{"compound": "orthorhombic vanadium pentoxide", "space_group": "Pmna, no. 53", "method": "r²SCAN+rVV10", "mean refractive index change per unit pressure [10⁻³ per GPa]": 37.34, "maximum stress-optic coefficient [per TPa]": 26.13, "maximum acousto-optical figure of merit n⁶p²/(ρv³) for longitudinal sound waves [10⁻¹⁵ s³/kg]": 130.6, "highest value of the Brillouin figure n⁷p²/(ρv) [10⁻⁹ m² s/kg]": 2447}
{"compound": "cubic perovskite CsYbF3", "space_group": "Pm-3m, no. 221", "method": "r²SCAN+rVV10", "density [g cm⁻³]": 6.35, "energy above the convex hull of competing phases [meV/atom]": -9, "cohesion energy [eV atom⁻¹]": 4.78, "density of states at the Fermi level [per eV per atom]": 0.29}
{"compound": "orthorhombic Ag2 Sn1 Te4 Tl2", "space_group": "C222, no. 21", "method": "hybrid DFT (HSE06)", "theoretical electronic band gap [eV]": 0.27}
{"compound": "tetragonal Ca1 Ga3", "space_group": "I41/amd, no. 141", "method": "r²SCAN+rVV10", "ΔH_f [eV atom⁻¹]": -0.50}
{"compound": "CsSnI2Cl", "space_group": "Pnma", "method": "r²SCAN+rVV10", "electron DOS mass [m₀]": 0.42, "electron effective mass in the lightest direction [m₀]": 0.14, "largest principal value of the conduction-band effective mass tensor [m₀]": 1.81, "CB to CB+1 separation ΔE at the CBM k-point [eV]": 0.06, "DOS effective mass m_d* for holes [m₀]": 0.10, "m_h* along the lightest direction [m₀]": 0.06}
{"compound": "hexagonal Al1 C2 N1 Sc2 W2", "space_group": "P63/mmc, no. 194", "method": "DFT (r2SCAN)", "density [g cm⁻³]": 8.78, "energy above the convex hull of competing phases [meV/atom]": 15, "cohesion energy [eV atom⁻¹]": 6.77, "density of states at the Fermi level [per eV per atom]": 0.31}
{"compound": "orthorhombic As1 P1 S1 Sn1", "space_group": "Pmn21, no. 31", "method": "r²SCAN+rVV10", "volume per atom [Å³ per atom]": 23.0}
{"compound": "ZnIn2Se4", "space_group": "P63mc", "method": "DFT (r2SCAN)", "electron effective mass m* [m₀]": 0.11}
{"compound": "orthorhombic Al1 Li1 S4 Si1", "space_group": "P222, no. 16", "method": "hybrid DFT (HSE06)", "theoretical electronic band gap [eV]": 4.25}
{"compound": "rhombohedral Ga1 O6 Sn2 Ta1", "space_group": "R3, no. 146", "method": "hybrid DFT (HSE06)", "theoretical lowest direct bandgap [eV]": 3.60, "theoretical fundamental gap including spin–orbit effects [eV]": 3.39, "density [g cm⁻³]": 5.45, "energy above the convex hull of competing phases [meV/atom]": 41}
{"compound": "TlCaI3", "space_group": "R-3", "method": "r²SCAN+rVV10", "ΔH_f [eV atom⁻¹]": -1.36}
{"compound": "triclinic In1 Mo2 O8 Tl3", "space_group": "P1, no. 1", "method": "r²SCAN+rVV10", "ΔH_f [eV atom⁻¹]": -1.66}
{"compound": "NaLi3H4", "space_group": "Cmmm", "system": "temperature: 600, bands: hse06, doping: 20", "method": "Boltzmann transport with scattering in proportion to the density of states (r²SCAN's bands fitted to HSE06's, with spin-orbit coupling)", "thermoelectric power for 10²⁰ electrons/cm³ at 600 K assuming a relaxation time inversely proportional to the density of states [uV/K]": -120, "Seebeck coefficient at 600 K and a hole concentration of 10²⁰ cm⁻³ (scattering rate proportional to the DOS) [uV/K]": 311}
{"compound": "Nb2Be3", "space_group": "Fdd2", "method": "anisotropic Eliashberg theory in PBEsol", "superconducting critical temperature T_c (anisotropic Migdal–Eliashberg) [K]": 2.4}
{"compound": "rhombohedral K2 O3 Pb1 Sn1", "space_group": "R3m, no. 160", "method": "hybrid DFT (HSE06)", "theoretical electronic band gap [eV]": 2.03}
{"compound": "hexagonal Ba1 Bi1 Na1", "space_group": "P-62m, no. 189", "method": "r²SCAN+rVV10", "net magnetization [μ_B/atom]": 0.00}